According to HSE06 on r2SCAN geometries, a Ga atom (bonded to 5 O at 1.84 to 2.15 Å) (the lower in coupling of 2 such) in a-InGaZnO$_4$ model prepared by cooling at 270 K/ps (undefected host, quenched structure no. 3) (remark: such values missed their lab check; a learned potential made the glass) has a C_Q (e²qQ/h) of ⁷¹Ga of -17.0 MHz.
According to LAK on r2SCAN geometries, a Ga atom (bonded to 4 O; 2.71 Å from the defect) at interstitial H (charge -1; as a hydroxyl; nearest metals Zn at 2.4 Å, Ga at 2.6 Å, Ga at 2.7 Å, Zn at 3.0 Å and Ga at 3.0 Å) in amorphous In-Ga-Zn-O (In:Ga:Zn = 1:1:2) (remark: such values missed their lab check; a learned potential made the glass; metals trap two of the electrons, and in HSE06 such forms are almost never as stable as charge +1) has a C_Q (e²qQ/h) of ⁷¹Ga of -10.7 MHz.
At the r2SCAN meta-GGA level, a Ga atom (bonded to 4 O; 3.77 Å from the defect) at interstitial H (charge -1; as H on metal; nearest metals Ga at 1.5 Å, In at 2.3 Å, In at 2.9 Å, In at 3.1 Å and In at 3.3 Å) in amorphous In-Ga-Zn oxide (In:Ga:Zn = 2:1:1) (remark: such values missed their lab check; a learned potential made the glass; usually not the lowest form at this charge; includes a lasting rearrangement of the glass) shows a C_Q (e²qQ/h) of ⁷¹Ga of 11.5 MHz and a quadrupolar asymmetry parameter η$_Q$ of 0.35.
At the LAK on r2SCAN geometries level, a Ga atom (neighbours O at 1.81, 1.83, 1.86 and 1.98 Å; nearest metal Zn at 2.98 Å; 2.7 Å from the defect) at interstitial H (charge +1; as a hydroxyl; nearest metals Zn at 2.4 Å, Zn at 2.4 Å, Zn at 2.5 Å, Ga at 2.6 Å and Ga at 2.7 Å) in amorphous gallium zinc oxide with an atomic Ga:Zn ratio of 1:1 (remark: such values missed their lab check; a learned potential made the glass; includes a lasting rearrangement of the glass) shows a C_Q (e²qQ/h) of ⁷¹Ga of 25.2 MHz and a quadrupolar asymmetry parameter η$_Q$ of 0.74.
According to LAK on r2SCAN geometries, a Ga atom (with a share of the trapped electrons; neighbours O at 1.91, 1.94, 2.10 and 2.25 Å; nearest metal Ga at 2.96 Å; 1.5 Å from the defect) at an O vacancy (charge 0; the missing O was bonded to 3 Ga; nearest metals Ga at 1.5 Å, Ga at 1.7 Å, Ga at 2.3 Å, Ga at 3.1 Å and Zn at 3.1 Å) in amorphous In-Ga-Zn-O (In:Ga:Zn = 1:4:1) (remark: such values missed their lab check; a learned potential made the glass) has a C_Q (e²qQ/h) of ⁷¹Ga of -23.8 MHz and a quadrupolar asymmetry parameter η$_Q$ of 0.37.
At the HSE06 on r2SCAN geometries level, a Ga atom (bonded to 5 O; 3.88 Å from the defect) at an O vacancy (charge +2; the missing O was bonded to 3 Ga; nearest metals Ga at 2.2 Å, Ga at 2.4 Å, Ga at 2.7 Å, Ga at 3.4 Å and Ga at 3.5 Å) in Ga$_2$O$_3$ with an amorphous structure (remark: such values missed their lab check; a learned potential made the glass) shows a C_Q (e²qQ/h) of ⁷¹Ga of 10.6 MHz.
According to r2SCAN with semicore states, a Ga atom (bonded to 4 O at 1.79 to 1.91 Å) in amorphous In-Ga-Zn-O (In:Ga:Zn = 1:1:4) (undefected host, quenched structure no. 4) (remark: such values missed their lab check; a learned potential made the glass) has a C_Q (e²qQ/h) of ⁷¹Ga of 20.3 MHz.
At the LAK on r2SCAN geometries level, a Ga atom (bonded to 4 O at 1.79 to 1.92 Å) in amorphous gallium zinc oxide with an atomic Ga:Zn ratio of 1:2 (undefected host, quenched structure no. 2) (remark: such values missed their lab check; a learned potential made the glass) shows a C_Q (e²qQ/h) of ⁷¹Ga of 19.4 MHz.